First-principles data

amorphous Al2O3 surface bearing 7.2 OH groups per nm², reaction Hf(NEtMe)4 → Hf(NEtMe)3* + NEtMe* (Hf(NEtMe)4 = tetrakis(ethylmethylamido)hafnium), lateral cell area 2.22 nm², under 10 Pa of gas by transition-state theory on rev-vdW-DF2//r2SCAN+rVV10 (remark: this method missed its lab check on sticking probabilities; includes a surface proton's move; one patch of a glass that a learned potential made; the slab has a lower form; with estimated vibrations) => decadic logarithm of the rate coefficient in s⁻¹ for reaction out of the adsorbed state at 250 °C 4.7
amorphous SiO2 surface bearing 4.1 OH groups per nm², reaction OH* + FC6H4NH2 → C6H5FN* + H2O, lateral cell area 1.45 nm², under 10 Pa of gas by transition-state theory on r2SCAN+rVV10 (remark: this method missed its lab check on sticking probabilities; one patch of a glass that a learned potential made; the slab has a lower form) => log10(r_net / s⁻¹) per site at 150 °C, competing reactions neglected -7.5, log10(r_net / s⁻¹) per site at 250 °C, competing reactions neglected -6.3, log10(r_net / s⁻¹) per site at 350 °C, competing reactions neglected -5.6, log10(r_net / s⁻¹) per site at 450 °C, competing reactions neglected -5.0
aqueous cleavage of the Si-O bond of Si(OH)3-OH by HF with HCl, associative alternative to the most favorable pathway found, 1 M etchant as a preformed complex, 3 added explicit waters by ωB97M-V/SMD//B3LYP-D4 (remark: this method missed its lab check) => ΔG‡(25 °C, largest rise from reactants or any earlier minimum) 61.3 kJ/mol
gaseous ethyldimethylamine (NEtMe2), C atom (bonded to 3 H and N; one of 2 alike), isolated-molecule calculation by r2SCAN ΔSCF on r2SCAN+rVV10 geometries => C 1s XPS binding energy on the vacuum scale with single-line experimental calibration 291.16 eV, C 1s BE shift from C with 4 bonded H neighbors in CH4 vapor 0.32 eV, initial-state C 1s chemical shift referenced to C bonded to 4 H atoms in the free CH4 molecule 0.90 eV, C 1s core-level shift minus its initial-state part, relative to C bonded to 4 H in gas-phase CH4 -0.58 eV
hydroxylated monoclinic ZrO2(-111) facet bearing 4.5 bridging OH groups per square nanometer, inhibitor layer of bis(dimethylamino)dimethylsilane (bound by SiMe2(NMe2)2 + H* → SiC4H12N* + C2H7N), 1.33 nm² of surface per supercell by ωB97M-V//r2SCAN+rVV10 (remark: r2SCAN+rVV10 missed its lab check on layers' densities and losses) => incremental reaction energy per molecule from 0 to 0.8 molecules per nm² -1.71 eV, incremental reaction energy per molecule from 0.8 to 1.5 molecules per nm² -1.80 eV, incremental reaction energy per molecule from 1.5 to 2.3 molecules per nm² -1.73 eV, incremental reaction energy per molecule from 2.3 to 3 molecules per nm² 0.40 eV
amorphous multicomponent oxide with In, Ga and Zn cations in a mole ratio of 2:2:1, O atom (bonded to 4 In; 2.64 Å from the defect) at interstitial H (charge +1; as a hydroxyl; nearest metals In at 2.3 Å, In at 2.6 Å, In at 2.7 Å, In at 2.7 Å and Ga at 3.0 Å) by DFT-r2SCAN (remark: not checked against measurements; a learned potential made the glass; includes a lasting rearrangement of the glass; without the cell's charged background, about 0.2 eV higher per unit of positive charge; with the core hole its sign may differ) => O 1s binding energy shift without final-state effects, relative to the O average in the defect-free film -0.13 eV, change in the atom's initial-state O 1s binding energy on introducing the defect -0.03 eV
gas-phase dissociation IrCp(CO)2 → Ir(CO)2 + Cp by r2SCAN-D4//ωB97X-D3(BJ) (remark: not checked against measurements) => bond cleavage energy at 0 K 4.08 eV
amorphous TiO2 surface bearing 4.1 OH groups per nm², reaction [C2H3O2]* + MoO2Cl2 → Cl* + [C2H3O2]MoO2Cl* at a full inhibitor layer of acetic acid (bound by AcOH + OH* → C2H3O2* + H2O; 4.1 per nm²), less one molecule per cell,, 1.46 nm² of surface per supercell by optB88-vdW//r2SCAN+rVV10 (remark: not checked against measurements; from a constrained structure, not a true saddle; one patch of a glass that a learned potential made) => transition-state energy relative to the separated reactants -0.39 eV, Ea from the adsorbed state 0.59 eV
electron-impact ion-pair formation from gas-phase C2F5Br giving CF2BrCF2⁺ and F⁻, parent molecule: bromopentafluoroethane by r2SCAN-D4//ωB97X-D3(BJ) (remark: not checked against measurements) => Eth (thermochemical, 0 K) 10.56 eV
CsCl-type OsAl with its (110) face coated by a thin layer of melt-quenched TiN, layer atom density 43 per nm², sample mean (N = 2), simulation cell area 102 Å² by PBEsol + spin-orbit coupling + Boltzmann transport (remark: the same calculation in r2SCAN missed its lab check on pure metals; a learned potential made the layer; the bare face reconstructs in this cell; so thin a layer can crystallize, which makes the result depend on the cell) => diffusivity of surface scattering, 1 - p (0 if perfectly specular) 0.571, current-direction-averaged slope of film resistivity versus inverse thickness per surface, thick-film limit 6.63 μΩ cm nm, (ρ − ρ_bulk)·d per surface of a thick film, current parallel to [001] 4.45 μΩ cm nm, (ρ − ρ_bulk)·d per surface of a thick film, current parallel to [1-10] 8.80 μΩ cm nm
RuAl (CsCl-type) Σ7(321)[-111] STGB with Al substituted for Ru, 1.0 solute atoms/nm² by r2SCAN + Landauer transport (remark: this method missed its lab check on pure metals' clean boundaries; may not be converged) => increase in resistance-area product over the clean boundary 0 fΩ m², areal resistance 1.12 fΩ m², average reflection probability R 60.5 %, Landauer conductance per unit cross-sectional area 0.5401 ×10¹⁵ S/m²
β-trisilicon tetranitride [P6_3/m, No. 176], Tc substituting for Si, lowest-energy structure taken separately for each charge by DD-r2SCAN (remark: not checked against measurements) => (0/-1) thermodynamic transition level above the valence band edge 3.69 eV, pressure derivative of the (0/-1) level position above the valence-band maximum 6 meV/GPa, pressure derivative of the (0/-1) level depth below the conduction-band minimum 8 meV/GPa
second transition structure along the aqueous reaction pathway for water-induced In–P scission in InP modeled as an In(OH)2(H2O)-PH2 cluster, 2 further explicit waters, in pure water, hydrolysis; at this point: In-P breaks by B3LYP-D4/C-PCM => In-P bond distance (bond to the leaving group) 3.602 Å, absolute value of the imaginary frequency 57 cm^-1
an isolated pair of neutral Fe and Sb atoms, lowest electronic state found, spin-unrestricted by scalar-relativistic r2SCAN => ⟨S²⟩ value at R = 1.3 Å 3.81, ⟨S²⟩ value at R = 1.4 Å 3.83, ⟨S²⟩ value at R = 1.5 Å 0.91, ⟨S²⟩ value at R = 1.6 Å 0.99, ⟨S²⟩ value at R = 1.8 Å 4.14, ⟨S²⟩ value at R = 2 Å 8.85
Ru_2 cluster on the clean m-HfO2(-111) surface, lowest-energy geometry found, no chemical reaction with the support by rev-vdW-DF2 (remark: the same calculation in r2SCAN+rVV10 missed its lab check) => energy per metal atom referenced to the bulk phase of the metal 3.41 eV, energy released per atom on forming the adsorbed cluster from free gas-phase atoms (positive if exothermic) 3.75 eV
aluminum- and gadolinium-doped Pca2_1 HfO2 with the two dopants on 3.12% and 3.12% of the cation sites respectively and 1.56% of the O sites vacant for charge compensation, fully relaxed, one Hf30AlGdO63 special quasirandom structure (SQS), single-domain, x_1 along the long axis and x_3 along P, with P referenced to fluorite by DFT-r2SCAN (remark: not checked against measurements) => 33 component of the piezoelectric stress tensor e -1.35 C m⁻², 31 component of the piezoelectric stress tensor e -1.98 C m⁻², 32 component of the piezoelectric stress tensor e -1.40 C m⁻², 15 component of the piezoelectric stress tensor e -0.30 C m⁻², 24 component of the piezoelectric stress tensor e 0.66 C m⁻²
(10-10) face of AlN whose topmost Al atoms each carry one NH2 and whose topmost N atoms each carry one H, band of the N-H stretch of hydrogen-bonded NH bonded to three Al (one mode per cell) at the reacting site after the step N-H* + MoO2Cl2 → N-MoO2Cl* + HCl, computational cell 0.9 nm² in area by rev-vdW-DF2 (remark: the product may have lower forms) => harmonic vibrational frequency 3088 cm^-1
dissociation of adsorbed Mo(NH)Br2 into adsorbed MoNBr2 and H on Mo/N-terminated β-Mo2N(001) by RPBE//rev-vdW-DF2 (remark: this method puts whole depositions too far uphill) => reaction energy E_rxn, non-interacting separate adsorbates -0.31 eV
gaseous ZrOCl⁻, singlet, anion of: chlorooxozirconium by ωB97M-V//ωB97X-D3(BJ) (remark: spin-contaminated) => triplet energy relative to the singlet (without ZPE) 0.30 eV
HCOO on Ru(0001) by r2SCAN+rVV10//rev-vdW-DF2 (remark: the same calculation in rev-vdW-DF2 missed its lab check) => ΔE_form with H2O, CH4 and H2 gases as the energy reference 0.73 eV
Ir single atom on pristine GaS monolayer, free-standing by rev-vdW-DF2 on r2SCAN+rVV10 geometries (remark: the same calculation in r2SCAN+rVV10 missed its lab check) => binding energy at the most stable site, relative to the free atom (positive = bound) 5.77 eV, energy of the transition state for crossing the sheet, with the free atom as zero -3.23 eV
isolated Br⁰–In⁰ atom pair, unrestricted formalism, lowest electronic state obtained by scalar-relativistic r2SCAN => net number of unpaired electrons at 1.4 Å 0.00, net number of unpaired electrons at 1.5 Å 0.00, net number of unpaired electrons at 1.6 Å 0.00, net number of unpaired electrons at 1.8 Å 0.00, net number of unpaired electrons at 2 Å 0.00, net number of unpaired electrons at 2.2 Å 0.00
wet-etch step in which HF in water breaks the Si-Ge bond of the SiGe cluster model Si(GeH3)F2-GeH3, with 3 extra explicit water molecules and 1 M etchant, via an associative route other than the lowest route identified by r2SCAN-D4/SMD//B3LYP-D4 (remark: this method missed its lab check; ωB97M-V's barriers for Ge and SiGe are far above those from measured etch rates) => ΔG‡(25 °C, largest rise from reactants or any earlier minimum) 60.6 kJ/mol
intralayer interstitial N_i in unsupported monolayer MoSi2N4 by r2SCAN+rVV10 (remark: the same atoms are lower as another defect; such values missed their lab check) => (+1/0) thermodynamic transition level above the valence band edge 0.03 eV, (+1/0) thermodynamic transition level below the conduction band edge 1.87 eV, charge-state transition energy E(+1/0) on the absolute vacuum scale -5.44 eV, (0/-1) thermodynamic transition level above the valence band edge 0.87 eV, (0/-1) thermodynamic transition level below the conduction band edge 1.03 eV, charge-state transition energy E(0/-1) on the absolute vacuum scale -4.60 eV